DFT results

- cubic AgIn2 in Fm-3m, neutral antisite indium on the silver sublattice (In(Ag)), supercell of 24 atoms, under indium-rich conditions: PBEsol (remark: doubtful) defect formation enthalpy ΔHf 0.3 eV
- FePt6Pd in P4/mmm, neutral Pd-on-Fe antisite, 32-atom cell, from the pure elements: MACE-MPA-0 (machine-learned potential) defect formation enthalpy ΔHf 0.8 eV
- monoclinic FeCoNiB3 in Cm, neutral boron vacancy defect (Vac(B)) (site 4 of 6), relative to the pure elements, supercell of 36 atoms: SevenNet-l3i5 (machine-learned potential) defect formation enthalpy ΔHf 0.8 eV
- Ti3Ta3C4Si2 in P-3m1, neutral N interstitial, 48-atom cell, from the pure elements: MACE-MPA-0 (machine-learned potential) defect formation enthalpy ΔHf -0.9 eV
- triclinic Sr3PtSn3 in P-1, neutral nitrogen interstitial (N(i)), relative to the pure elements, supercell of 28 atoms: r2SCAN defect formation enthalpy ΔHf 0.3 eV
- In3Al3P5As in Pmm2, neutral P vacancy (site 3 of 5), 24-atom cell, from the pure elements: rMS-RPBEl defect formation enthalpy ΔHf 4.2 eV
- Co3Pt in I4/mmm, neutral Pt vacancy, 32-atom cell, Co-rich: MACE-MPA-0 (machine-learned potential) defect formation enthalpy ΔHf 2.1 eV
- hexagonal CaC6 in P63/mmc, neutral calcium self-interstitial (Ca(i)), supercell of 42 atoms, under calcium-rich conditions: PET-OMAD-S (machine-learned potential) (remark: doubtful: the cell, or its vacuum, may be too small for this result) defect formation enthalpy ΔHf 0.4 eV
- BaCu2Al3 in P6/mmm, neutral Cu vacancy, 36-atom cell, from the pure elements: PBEsol defect formation enthalpy ΔHf 0.8 eV
- Sc4CSb2 in I4/mmm, neutral H interstitial, 35-atom cell, from the pure elements: PBEsol defect formation enthalpy ΔHf 0.2 eV
- triclinic In3Ga3P2As4 in P1, neutral arsenic vacancy defect (Vac(As)) (site 4 of 4), relative to the pure elements, supercell of 24 atoms: PET-MAD-S 1.6 (machine-learned potential) defect formation enthalpy ΔHf 2.8 eV
- orthorhombic Ga8PAs7 in Fmm2, neutral antisite arsenic on the gallium sublattice (As(Ga)) (site 2 of 4), relative to the pure elements, supercell of 32 atoms: LDA (remark: doubtful: it includes the strain energy of another functional's geometry) defect formation enthalpy ΔHf 2.0 eV
- rhombohedral Sb4Te2S in R-3m, neutral antisite antimony on the sulfur sublattice (Sb(S)), relative to the pure elements, supercell of 28 atoms: rVV10 defect formation enthalpy ΔHf 1.3 eV
- triclinic Ca2Au8Sn in P-1, neutral calcium vacancy defect (Vac(Ca)), relative to the pure elements, supercell of 33 atoms: r2SCAN (remark: doubtful: it includes the strain energy of another functional's geometry) defect formation enthalpy ΔHf 2.9 eV
- HfZrTaSe6, neutral Hf vacancy in a sheet, 36-atom cell, from the pure elements: r2SCAN defect formation enthalpy ΔHf 4.0 eV
- cubic K2ZrTaO6 in Fm-3m, neutral nitrogen interstitial (N(i)), relative to the pure elements, supercell of 30 atoms: r2SCAN+SOC (remark: doubtful: it includes the strain energy of another functional's geometry) defect formation enthalpy ΔHf 0.4 eV